Calculations on a neutral Al-on-In antisite in Cu2InAlO4 [P-3m1] (32-atom cell, from the pure elements) with r2SCAN+D4 (remark: doubtful: it includes the strain energy of another functional's geometry) yield a formation enthalpy of -4.28 eV.

Calculations on Lu$_8$Te [P$\bar{6}$2m] with PBEsol (remark: doubtful: it includes the strain energy of another functional's geometry) yield a formation energy from the elements of -0.27 eV/atom.

With PBE+D3(BJ), we obtain for NbWTe4 [Cm] a formation energy from the elements of -0.26 eV/atom.

Calculations on the (110) surface of NaLiGaH2 [I4mm] (8.5 Å film) with PBE yield an electronic DOS in a window of about ±0.2 eV centered on the Fermi energy of 0.104 states/eV per atom.